{"compound": "Ti3FeB7 (titanium iron boride)", "space_group": "Cmcm, No. 63", "method": "DFT (r2SCAN)", "unscreened Drude plasma frequency ħω_p [eV]": 3.05, "unscreened plasma energy (minimum over polarisation directions) [eV]": 2.54, "lowest bulk plasmon energy [eV]": 23.19, "solar absorptivity of the opaque material [%]": 45, "daylight transmittance of a 10 nm film [%]": 22, "width of the hyperbolic frequency range [eV]": 0.00}
{"compound": "CoN2H6Cl2", "space_group": "C2/m, No. 12", "method": "r2SCAN+U+rVV10 shifted to the HSE06 gap", "direct absorption edge (α = 1 μm⁻¹) [eV]": 5.04, "computed blueshift of the absorption onset from the bandgap [eV]": 0.61, "direct absorption edge (α = 10 μm⁻¹) [eV]": 5.58, "direct absorption coefficient at 589 nm [per μm]": 0.00, "ideal solar cell efficiency η (thickness L = 0.5 μm, direct absorption) [%]": 0.0}
{"compound": "PbInPuCl6", "space_group": "P-31c", "method": "r2SCAN+rVV10", "distance to the convex hull [meV per atom]": 80, "energy of cohesion [eV per atom]": 3.68, "crystal density [g/cm³]": 4.38, "formation energy E_f calculated with spin–orbit coupling (SOC) [eV per atom]": -1.703}
{"compound": "Sc3Ru3AsP2", "space_group": "P-62m", "method": "DFT (r2SCAN)", "wavelength of the reflectance dip [nm]": 530, "reflectivity at the dip [%]": 45}